Calculated properties

crystal & symmetry & theory & remark & result & observed \\
\hline
BaCd2Sn2 & No. 139 & DFT (r2SCAN) & - & ΔE_f -0.43 eV/atom & - \\
LiCeCo2P2 & No. 164 & DFT (r2SCAN) & - & average volume per atom 13.9 Å3/atom & - \\
ordered PtSe0.5S1.5 & No. 166 & DFT (r2SCAN) & - & high-frequency dielectric constant 12.08 & - \\
K4BeP2 & No. 166 & hybrid DFT (HSE06) & - & calculated minimum direct energy gap 1.93 eV & - \\
Rb2SiO3 & No. 63 & a learned potential, harmonic, on a structure that the potential relaxed and DFT didn't & - & frequency of the softest zone-centre optic mode with a machine-learning interatomic potential (negative when imaginary) 74 1/cm; maximum phonon frequency at Γ from a machine-learned interatomic potential (no NAC) 1029 1/cm; phonon ω_min over cell-doubling q (ML potential, < 0 if imaginary) -51 1/cm; imaginary soft-mode frequency from an ML potential (most negative value, 0 if none) -51 1/cm; upper limit of the phonon spectrum predicted by an ML potential 1094 1/cm & - \\
Tl3SCl & C2/m & phonons at Γ and the response to a field (r2SCAN+rVV10) & - & low-frequency dielectric constant used as input to AMSET 24.3; effective polar-optical-phonon (POP) energy 20 meV & - \\
LaRh & No. 198 & r2SCAN+rVV10 & - & average volume per atom 24.2 Å3/atom & - \\
K3VO4 & No. 121 & DFT (r2SCAN) & - & ρ 2.61 g/cm3; energy above the convex hull of competing phases 57 meV per atom; E_coh 4.64 eV/atom & - \\
IrB & No. 187 & DFT (r2SCAN) & - & average volume per atom 10.8 Å3/atom & - \\
Li2CdGe & No. 216 & DFT (r2SCAN) & - & ρ 4.95 g/cm3; energy above the convex hull of competing phases 8 meV per atom; E_coh 2.35 eV/atom & - \\
TlGaS2 & No. 15 & hybrid DFT (HSE06) & - & average volume per atom 27.4 Å3/atom & - \\
Na5YO4 & Immm & DFT (r2SCAN) & - & ε_∞ (r2SCAN) 3.08 & - \\
gamma-TiH & No. 131 & anisotropic Eliashberg theory in r2SCAN & - & anisotropic Eliashberg T_c (r2SCAN) 0.0 K & - \\
CrB-type ZrAl & Cmcm & DFT (r2SCAN) & - & electron-phonon resistivity at 300 K 29.8 micro-ohm cm & resistivity 105 μΩ cm (293 K) \\
ordered Cr2Se1.5S1.5 & No. 146 & DFT (r2SCAN) & - & average volume per atom 18.8 Å3/atom & - \\
BaZnOS & No. 63 & r2SCAN, of the electrons alone & - & birefringence 0.164; index of refraction 2.188 & - \\
PtAg4AlO2 & P-3m1 & isotropic Eliashberg theory in PBEsol & - & isotropic Eliashberg T_c 0.0 K & - \\
KMoO2N & No. 57 & the Bethe-Salpeter equation (on r2SCAN's bands) & - & lowest singlet exciton binding energy from the Bethe–Salpeter equation 0.996 eV; splitting between the lowest singlet and the lowest bright exciton 15 meV; energy of the first non-dark singlet exciton relative to the lowest singlet 15 meV; total oscillator strength per unit volume of the lowest-energy bright exciton 4.41 per nm³; f_osc (first bright exciton, optimal polarization) 13.2 per nm³; E(S_1) − E(T_1) 200.1 meV & - \\
Ca3AsN & Pnma & r2SCAN, without spin-orbit coupling & - & average electron effective mass 0.45 m_e & - \\
ordered HfGe0.5Si0.5Te & No. 115 & DFT (r2SCAN) & - & ρ(300 K) for 8 nm × 8 nm wire from r2SCAN 32.1 micro-ohm cm & - \\
Na2Cu2ZrS4 & No. 12 & DFT (r2SCAN) & - & average electron effective mass 0.52 m_e & - \\
NaRaF3 & No. 167 & r2SCAN+rVV10 & without LO-TO splitting & highest phonon wavenumber at q = 0 (without LO–TO splitting) 409 1/cm & - \\
Ca3Bi2Ge3O12 & No. 230 & DFT (r2SCAN) & - & magnetization M 0.00 μB/atom & - \\
rock-salt LaP & Fm-3m & DFT (PBEsol) & - & ΔE_f -1.56 eV/atom & formation enthalpy -72.2 kcal/mol (NaCl type) \\
Zr2S & No. 58 & r2SCAN+rVV10, from the optical spectrum & - & Drude plasma frequency 2.00 eV & - \\
calcite-type AlBO3 & No. 167 & r2SCAN with independent particles and HSE06's gap, at 589 nm & - & n(589 nm) 1.72 & - \\
SrPdGa3 & Cmcm & DFT (r2SCAN) & - & ΔE_f -0.66 eV/atom & - \\
Ta2O3Cl4 & No. 12 & r2SCAN+D4 & - & ρ 4.61 g/cm3; energy above the convex hull of competing phases 4 meV per atom & - \\
SrSiS2 & No. 11 & DFT (r2SCAN) & - & ΔE_f -1.51 eV/atom & - \\
PrOsC2 & No. 38 & DFT (PBEsol) & - & isochoric thermal pressure coefficient γ_V at 300 K calculated with PBEsol 2.84 MPa/K; magnitude of the average linear CTE at 300 K from PBEsol 6.2 ppm/K & - \\
Ti2IrH2 & I4/mmm & DFT (r2SCAN) & - & average volume per atom 10.2 Å3/atom & - \\
K2AgInP2 & No. 72 & r2SCAN+rVV10 & - & average volume per atom 26.9 Å3/atom & - \\